First-principles data

transition-state theory on r2SCAN+rVV10 run on OH-terminated amorphous SiO2 (4.1 OH nm⁻²), MoCl5 adsorbed on a full inhibitor layer of tris(dimethylamino)(methyl)silane (bound by SiMe(NMe2)3 + H* → SiC5H15N2* + C2H7N; 1.4 per nm²), surface cell area 1.45 nm² (remark: not checked against measurements; one patch of a glass that a learned potential made; the adsorbed precursor is ionized, so this holds only at about one per cell; the slab has a lower form; with estimated vibrations) finished: Arrhenius activation energy of molecular desorption (400 °C) = 0.71 eV, log10 of the prefactor of molecular desorption in s⁻¹ (400 °C) = 16.5, log10 of the rate constant of molecular desorption in s⁻¹ (250 °C) = 9.7, log10 of the rate constant of molecular desorption in s⁻¹ (400 °C) = 11.2, log10 of the rate constant of molecular desorption in s⁻¹ (550 °C) = 12.2
transition-state theory on r2SCAN+rVV10 run on W(110) (clean surface), (cyclopentadienyl)tris(dimethylamido)hafnium adsorbed on a full inhibitor layer of trimethoxy(propyl)silane (bound by Si(nPr)(OMe)3 → SiC5H13O2* + CH2O* + ½ H2; 2.0 per nm²), less one molecule per cell,, surface cell area 1.48 nm² (remark: not checked against measurements; the reference layer relaxed to a lower form; with estimated vibrations) finished: Arrhenius activation energy of molecular desorption (250 °C) = 1.93 eV, log10 of the prefactor of molecular desorption in s⁻¹ (250 °C) = 24.0, log10 of the rate constant of molecular desorption in s⁻¹ (150 °C) = 1.0, log10 of the rate constant of molecular desorption in s⁻¹ (250 °C) = 5.4, log10 of the rate constant of molecular desorption in s⁻¹ (350 °C) = 8.4
transition-state theory on r2SCAN+rVV10 run on Ru(0001) (clean surface), tricarbonyl(1,3-cyclohexadiene)ruthenium adsorbed on a full inhibitor layer of aniline (bound by aniline → C6H6N* + ½ H2; 1.9 per nm²), less one molecule per cell,, surface cell area 1.57 nm² (remark: not checked against measurements; with estimated vibrations) finished: Arrhenius activation energy of molecular desorption (250 °C) = 4.52 eV, log10 of the prefactor of molecular desorption in s⁻¹ (250 °C) = 20.9, log10 of the rate constant of molecular desorption in s⁻¹ (150 °C) = -32.9, log10 of the rate constant of molecular desorption in s⁻¹ (250 °C) = -22.6, log10 of the rate constant of molecular desorption in s⁻¹ (350 °C) = -15.7
transition-state theory on r2SCAN+rVV10 run on a-Si3N4 slab terminated by NH2 (4.3 nm⁻²) and NH (4.3 nm⁻²), trichloro(cyclopentadienyl)hafnium adsorbed on a full inhibitor layer of acetic acid (bound by AcOH + NH2* → C2H3O2* + NH3; 4.3 per nm²), surface cell area 1.16 nm² (remark: not checked against measurements; one patch of a glass that a learned potential made; the slab has a lower form; with estimated vibrations) finished: Arrhenius activation energy of molecular desorption (250 °C) = 0.98 eV, log10 of the prefactor of molecular desorption in s⁻¹ (250 °C) = 20.7, log10 of the rate constant of molecular desorption in s⁻¹ (150 °C) = 9.0, log10 of the rate constant of molecular desorption in s⁻¹ (250 °C) = 11.2, log10 of the rate constant of molecular desorption in s⁻¹ (350 °C) = 12.8